Within PET-OMAD-S (machine-learned potential), rhombohedral TiNb3S6Se2 (space group R-3m) is found to have a frequency of the lowest Γ-point optical mode (negative values denote imaginary frequencies) of 92.68 cm^-1.